Relaxed structures from a DFT study of the reaction O-H* + O-Zr(NMe2)3* → (O)2Zr(NMe2)2* + HNMe2 (later ligand exchange; following O-H* + Zr(NMe2)4 → O-Zr(NMe2)3* + HNMe2; the grafted Zr is bonded to one O and one OH of the surface) on α-cristobalite SiO2(101) with 4.9 single silanols per nm²

They can include metastable forms, forms that only their symmetry keeps from distorting, and reference structures, such as a clean host or a free molecule. Many lattices were held, and may come from another functional. Learned potentials proposed many of the starting structures, and made any amorphous part.

A slab (4 C, 26 H, 2 N, 64 O, 32 Si and 1 Zr atoms), relaxed in r2SCAN+rVV10 with the first 40 atoms held:
129
Lattice="12.8567 0 0 -2.0524 12.6918 0 0 0 25" pbc="T T F"
H 7.08 2.814 6
H 3.353 5.987 6
H -0.375 9.16 6
H 8.755 12.333 6
H 1.73 0.184 6.474
H 10.859 3.357 6.474
H 7.132 6.53 6.474
H 3.405 9.703 6.474
O 5.86 1.102 7.332
O 2.133 4.275 7.332
O 11.262 7.448 7.332
O 7.535 10.621 7.332
Si 6.589 2.542 7.355
Si 2.862 5.715 7.355
Si -0.866 8.888 7.355
Si 8.264 12.061 7.355
Si 2.254 0.294 7.843
O 9.266 0.518 7.774
Si 11.383 3.467 7.843
O 5.539 3.691 7.774
Si 7.656 6.64 7.843
O 1.812 6.864 7.774
Si 3.929 9.813 7.843
O 10.942 10.037 7.774
O 0 2.816 7.898
O 9.129 5.989 7.898
O 5.402 9.162 7.898
O 1.675 12.335 7.898
Si 5.232 0.017 8.345
O 2.383 1.84 8.29
Si 1.505 3.19 8.345
O 11.512 5.013 8.29
Si 10.634 6.363 8.345
O 7.785 8.186 8.29
Si 6.907 9.536 8.345
O 4.058 11.358 8.29
O 7.806 2.577 8.414
O 4.078 5.75 8.414
O 0.351 8.923 8.414
O 9.48 12.096 8.414
Si 10.773 11.239 8.849
Si 9.105 1.719 8.851
O 10.409 2.673 8.866
Si 5.381 4.895 8.85
O 6.682 5.851 8.865
Si 1.65 8.066 8.858
O 2.955 9.019 8.866
O -0.772 12.185 8.87
O 5.272 0.621 9.843
O 1.536 3.789 9.843
O 10.678 7.009 9.821
O 6.934 10.184 9.821
O 8.895 1.149 10.346
O 10.498 10.679 10.338
O 5.208 4.33 10.353
O 1.458 7.512 10.366
O 9.263 5.288 11.201
O 5.475 8.507 11.211
Si 4.611 0.373 11.292
O 0.105 2.108 11.296
Si 0.896 3.522 11.298
Si 10.018 6.72 11.258
Si 6.269 9.919 11.261
O 1.746 11.661 11.271
O 3.619 1.607 11.621
O -0.129 4.732 11.62
O 8.97 7.897 11.605
O 5.252 11.118 11.621
Si 9.405 1.33 11.872
Si 5.701 4.55 11.88
Si 1.928 7.698 11.908
O -0.358 10.155 11.942
Si 11.032 10.815 11.856
O 10.868 0.676 12.054
O 7.174 3.936 12.121
O 3.411 7.101 12.13
O 9.548 2.89 12.276
O 5.807 6.116 12.267
O 2.014 9.254 12.346
O -1.673 12.358 12.33
O 5.746 0.354 12.45
Si 12.399 1.061 12.408
O 2.061 3.554 12.42
Si 8.728 4.278 12.358
O 11.175 6.735 12.389
Si 4.955 7.484 12.363
O 7.435 9.906 12.382
Si 1.137 10.613 12.359
Si 8.74 9.025 12.746
O 8.344 0.579 12.832
Si 3.417 2.739 12.776
O 4.657 3.774 12.83
Si -0.365 5.864 12.753
O 0.9 6.867 12.845
O 10.021 10.012 12.836
Si 5.057 12.228 12.791
O 8.958 4.996 13.809
O 5.159 8.197 13.819
O 1.136 11.313 13.811
O -0.274 1.725 13.872
H 9.868 4.958 14.142
O 3.271 2.003 14.2
O -0.719 5.139 14.171
H 6.069 8.209 14.151
O 8.394 8.3 14.164
H 4.798 10.56 14.242
O 4.922 11.518 14.242
H -0.37 4.246 14.297
H 8.681 7.383 14.261
H 0.272 1.197 14.534
Zr 3.048 0.208 14.981
H -1.631 11.094 15.09
N 1.107 0.278 15.77
H 9.966 12.126 15.776
C -1.839 11.822 15.879
N 4.372 0.034 16.492
H 1.884 10.663 16.543
H 5.081 2.007 16.589
H 6.322 0.762 16.824
H -0.104 1.657 16.834
H 1.615 2.062 16.778
H 3.591 11.062 16.788
H -1.734 11.315 16.85
C 0.908 1.228 16.861
C 5.276 1.028 17.034
C 2.565 11.39 17.006
H 1.05 0.758 17.845
H 5.164 1.119 18.125
H 2.409 11.341 18.094

A slab (4 C, 26 H, 2 N, 64 O, 32 Si and 1 Zr atoms), relaxed in r2SCAN+rVV10 with the first 40 atoms held:
129
Lattice="12.8567 0 0 -2.0524 12.6918 0 0 0 25" pbc="T T F"
H 7.08 2.814 6
H 3.353 5.987 6
H -0.375 9.16 6
H 8.755 12.333 6
H 1.73 0.184 6.474
H 10.859 3.357 6.474
H 7.132 6.53 6.474
H 3.405 9.703 6.474
O 5.86 1.102 7.332
O 2.133 4.275 7.332
O 11.262 7.448 7.332
O 7.535 10.621 7.332
Si 6.589 2.542 7.355
Si 2.862 5.715 7.355
Si -0.866 8.888 7.355
Si 8.264 12.061 7.355
Si 2.254 0.294 7.843
O 9.266 0.518 7.774
Si 11.383 3.467 7.843
O 5.539 3.691 7.774
Si 7.656 6.64 7.843
O 1.812 6.864 7.774
Si 3.929 9.813 7.843
O 10.942 10.037 7.774
O 0 2.816 7.898
O 9.129 5.989 7.898
O 5.402 9.162 7.898
O 1.675 12.335 7.898
Si 5.232 0.017 8.345
O 2.383 1.84 8.29
Si 1.505 3.19 8.345
O 11.512 5.013 8.29
Si 10.634 6.363 8.345
O 7.785 8.186 8.29
Si 6.907 9.536 8.345
O 4.058 11.358 8.29
O 7.806 2.577 8.414
O 4.078 5.75 8.414
O 0.351 8.923 8.414
O 9.48 12.096 8.414
Si 5.381 4.898 8.846
Si 9.102 1.717 8.856
O 10.407 2.67 8.866
O 6.682 5.852 8.863
Si 1.649 8.066 8.854
O 2.955 9.017 8.865
Si 10.779 11.237 8.855
O -0.776 12.194 8.864
O 5.295 0.646 9.827
O 10.647 7.003 9.824
O 6.916 10.2 9.815
O 1.524 3.772 9.858
O 5.194 4.344 10.346
O 1.438 7.492 10.348
O 8.879 1.148 10.356
O 10.576 10.659 10.35
Si 4.514 0.422 11.212
O 9.187 5.322 11.225
O 5.432 8.536 11.194
Si 6.229 9.944 11.245
O 1.67 11.707 11.168
O -0.029 2.16 11.264
Si 0.842 3.531 11.303
Si 9.967 6.746 11.258
O 3.562 1.689 11.483
O -0.121 4.791 11.622
O 8.937 7.946 11.59
O 5.194 11.146 11.583
Si 9.321 1.348 11.901
Si 5.627 4.584 11.885
Si 1.898 7.738 11.883
Si 11.042 10.857 11.893
O 3.369 7.117 12.126
O -0.342 10.263 12.141
O 10.778 0.715 12.159
O 7.092 3.968 12.165
O 2.029 9.304 12.234
O 9.439 2.909 12.296
O 5.755 6.15 12.272
O -1.737 12.427 12.278
O 5.628 0.417 12.425
Si 12.327 1.102 12.393
Si 8.648 4.315 12.385
O 11.126 6.759 12.385
Si 4.907 7.521 12.354
O 7.386 9.951 12.373
Si 1.206 10.696 12.382
O 1.949 3.451 12.489
Si -0.393 5.922 12.749
Si 8.703 9.074 12.733
Si 4.936 12.251 12.731
O 8.238 0.57 12.838
Si 3.366 2.695 12.758
O 4.532 3.827 12.789
O 0.85 6.953 12.837
O 9.979 10.062 12.825
O 8.901 5.029 13.831
O 5.106 8.273 13.793
O 1.528 11.42 13.762
O 12.524 1.771 13.87
O 3.397 1.838 14.109
H 6.008 8.266 14.147
O 8.333 8.353 14.147
H 4.55 10.515 14.111
O 4.536 11.487 14.131
H 9.812 4.991 14.16
O -0.75 5.212 14.172
H 0.526 1.623 14.283
H 8.665 7.458 14.287
H -0.34 4.359 14.356
H 5.851 3.133 14.675
Zr 4.473 0.266 14.819
H 7.553 2.636 14.783
C 6.576 2.602 15.293
N 6.153 1.239 15.543
H 0.27 11.017 15.824
H 8.103 0.465 15.889
H 6.69 3.16 16.237
C 7.121 0.555 16.38
H 4.732 12.238 16.638
N 1.593 12.458 16.612
C 0.513 11.494 16.774
H -0.395 11.979 17.164
H 7.272 1.104 17.323
H 0.793 10.709 17.493
H 4.762 1.121 17.77
C 3.974 0.376 17.89
H 3.094 0.875 18.323
H 2.258 12.313 18.617

A slab (4 C, 26 H, 2 N, 64 O, 32 Si and 1 Zr atoms), relaxed in r2SCAN+rVV10 with the first 40 atoms held:
129
Lattice="12.8567 0 0 -2.0524 12.6918 0 0 0 25" pbc="T T F"
H 7.08 2.814 6
H 3.353 5.987 6
H -0.375 9.16 6
H 8.755 12.333 6
H 1.73 0.184 6.474
H 10.859 3.357 6.474
H 7.132 6.53 6.474
H 3.405 9.703 6.474
O 5.86 1.102 7.332
O 2.133 4.275 7.332
O 11.262 7.448 7.332
O 7.535 10.621 7.332
Si 6.589 2.542 7.355
Si 2.862 5.715 7.355
Si -0.866 8.888 7.355
Si 8.264 12.061 7.355
Si 2.254 0.294 7.843
O 9.266 0.518 7.774
Si 11.383 3.467 7.843
O 5.539 3.691 7.774
Si 7.656 6.64 7.843
O 1.812 6.864 7.774
Si 3.929 9.813 7.843
O 10.942 10.037 7.774
O 0 2.816 7.898
O 9.129 5.989 7.898
O 5.402 9.162 7.898
O 1.675 12.335 7.898
Si 5.232 0.017 8.345
O 2.383 1.84 8.29
Si 1.505 3.19 8.345
O 11.512 5.013 8.29
Si 10.634 6.363 8.345
O 7.785 8.186 8.29
Si 6.907 9.536 8.345
O 4.058 11.358 8.29
O 7.806 2.577 8.414
O 4.078 5.75 8.414
O 0.351 8.923 8.414
O 9.48 12.096 8.414
Si 10.773 11.239 8.848
Si 9.105 1.719 8.852
O 10.409 2.672 8.866
Si 5.381 4.895 8.85
O 6.682 5.851 8.865
Si 1.651 8.067 8.858
O 2.956 9.02 8.867
O -0.772 12.185 8.87
O 5.273 0.621 9.843
O 1.538 3.789 9.842
O 10.679 7.008 9.822
O 6.934 10.183 9.821
O 8.894 1.147 10.345
O 10.493 10.678 10.337
O 5.207 4.33 10.353
O 1.458 7.511 10.366
O 9.262 5.287 11.202
O 5.478 8.503 11.212
Si 4.613 0.37 11.292
O 0.106 2.107 11.292
Si 0.897 3.521 11.297
Si 10.019 6.718 11.259
Si 6.27 9.917 11.261
O 1.748 11.659 11.268
O 3.618 1.602 11.62
O -0.125 4.733 11.619
O 8.972 7.896 11.608
O 5.252 11.115 11.622
Si 9.405 1.328 11.871
Si 5.7 4.548 11.88
Si 1.928 7.699 11.908
O -0.359 10.152 11.929
Si 11.031 10.813 11.852
O 10.868 0.674 12.052
O 7.173 3.934 12.121
O 3.411 7.101 12.129
O 9.547 2.888 12.276
O 5.804 6.112 12.273
O 2.013 9.254 12.344
O -1.672 12.357 12.326
O 5.748 0.351 12.449
Si 12.4 1.06 12.404
O 2.062 3.551 12.419
Si 8.728 4.276 12.358
O 11.175 6.731 12.391
Si 4.955 7.483 12.364
O 7.437 9.905 12.382
Si 1.134 10.612 12.354
Si 8.741 9.024 12.748
O 8.346 0.576 12.832
Si 3.417 2.733 12.776
O 4.657 3.769 12.829
Si -0.363 5.862 12.754
O 0.899 6.87 12.846
O 10.022 10.011 12.837
Si 5.059 12.224 12.791
O 8.957 4.993 13.809
O 5.158 8.199 13.819
O 1.125 11.311 13.804
O -0.272 1.725 13.866
H 9.866 4.955 14.142
O 3.27 1.996 14.199
O -0.712 5.133 14.172
H 6.067 8.207 14.154
O 8.396 8.303 14.168
H 4.803 10.558 14.243
O 4.926 11.516 14.243
H -0.368 4.237 14.291
H 8.684 7.386 14.267
H 0.269 1.193 14.529
Zr 3.038 0.202 14.98
H -1.625 11.078 15.078
H 9.956 12.11 15.734
N 1.094 0.267 15.766
C -1.85 11.808 15.86
H 5.186 1.939 16.484
N 2.336 12.69 16.465
H 1.812 10.649 16.588
H 6.383 0.644 16.677
H 3.544 10.978 16.75
C 0.869 1.219 16.849
H -0.148 1.638 16.803
H 1.569 2.06 16.775
H -1.765 11.305 16.835
C 5.363 0.96 16.938
C 2.544 11.357 17.001
H 0.997 0.755 17.838
H 5.313 1.075 18.031
H 2.434 11.342 18.095

A slab (4 C, 26 H, 2 N, 64 O, 32 Si and 1 Zr atoms), relaxed in r2SCAN+rVV10 with the first 40 atoms held:
129
Lattice="12.8567 0 0 -2.0524 12.6918 0 0 0 25" pbc="T T F"
H 7.08 2.814 6
H 3.353 5.987 6
H -0.375 9.16 6
H 8.755 12.333 6
H 1.73 0.184 6.474
H 10.859 3.357 6.474
H 7.132 6.53 6.474
H 3.405 9.703 6.474
O 5.86 1.102 7.332
O 2.133 4.275 7.332
O 11.262 7.448 7.332
O 7.535 10.621 7.332
Si 6.589 2.542 7.355
Si 2.862 5.715 7.355
Si -0.866 8.888 7.355
Si 8.264 12.061 7.355
Si 2.254 0.294 7.843
O 9.266 0.518 7.774
Si 11.383 3.467 7.843
O 5.539 3.691 7.774
Si 7.656 6.64 7.843
O 1.812 6.864 7.774
Si 3.929 9.813 7.843
O 10.942 10.037 7.774
O 0 2.816 7.898
O 9.129 5.989 7.898
O 5.402 9.162 7.898
O 1.675 12.335 7.898
Si 5.232 0.017 8.345
O 2.383 1.84 8.29
Si 1.505 3.19 8.345
O 11.512 5.013 8.29
Si 10.634 6.363 8.345
O 7.785 8.186 8.29
Si 6.907 9.536 8.345
O 4.058 11.358 8.29
O 7.806 2.577 8.414
O 4.078 5.75 8.414
O 0.351 8.923 8.414
O 9.48 12.096 8.414
Si 10.777 11.24 8.847
Si 9.107 1.719 8.851
O 10.408 2.675 8.866
Si 5.378 4.894 8.854
O 6.682 5.847 8.867
Si 1.649 8.066 8.854
O 2.955 9.018 8.867
O -0.772 12.19 8.868
O 5.293 0.632 9.838
O 1.541 3.815 9.833
O 10.632 6.992 9.833
O 6.941 10.165 9.827
O 8.92 1.131 10.343
O 10.538 10.684 10.343
O 5.177 4.332 10.355
O 1.428 7.5 10.351
O 0.067 2.129 11.213
O 1.774 11.638 11.221
Si 4.603 0.366 11.266
Si 0.865 3.541 11.267
O 9.195 5.35 11.302
Si 9.99 6.762 11.296
O 5.477 8.512 11.261
Si 6.285 9.918 11.274
O 3.589 1.585 11.575
O -0.148 4.746 11.615
O 5.268 11.135 11.593
O 8.992 7.978 11.655
Si 9.391 1.348 11.877
Si 5.657 4.522 11.892
Si 1.929 7.676 11.881
Si 11.07 10.861 11.858
O -0.324 10.202 11.996
O 10.859 0.715 12.13
O 7.122 3.885 12.112
O 3.406 7.053 12.053
O 9.517 2.912 12.244
O 5.77 6.079 12.311
O 2.044 9.232 12.311
Si 1.2 10.61 12.348
O -1.641 12.424 12.278
Si 12.404 1.1 12.357
O 2.006 3.506 12.416
Si 8.66 4.277 12.399
O 11.18 6.758 12.392
Si 4.936 7.46 12.376
O 7.438 9.935 12.403
O 5.717 0.359 12.455
O 8.323 0.587 12.823
Si 3.365 2.687 12.751
O 4.607 3.72 12.829
Si -0.372 5.879 12.756
O 0.905 6.869 12.84
Si 8.776 9.111 12.802
Si 5.042 12.225 12.765
O 10.044 10.114 12.851
O -0.255 1.807 13.822
O 1.319 11.326 13.785
O 8.789 4.874 13.9
O 5.175 8.082 13.86
H 4.959 9.011 14.016
H 0.656 1.851 14.143
O 3.166 1.905 14.149
H -0.488 4.216 14.241
H 9.668 5.138 14.202
O -0.692 5.157 14.18
O 4.865 11.421 14.161
O 8.629 8.478 14.282
H 7.802 8.021 14.468
H 4.257 11.865 14.805
Zr 3.531 0.154 15.035
H 6.049 1.989 15.029
H -1.256 11.676 14.983
H 7.33 1.019 15.774
C 6.292 1.363 15.893
N 5.368 0.234 15.987
C -1.244 11.944 16.044
H 10.773 12.631 16.221
N 0.026 12.552 16.411
H -1.428 11.023 16.616
H 6.25 1.994 16.792
H 4.589 11.581 17.027
C 3.604 12.06 17.125
H 2.855 11.264 17.206
C 2.141 0.239 17.807
H 3.105 0.704 18.042
H 1.352 0.961 18.063
H 3.599 12.623 18.07
H -0.033 12.058 18.466
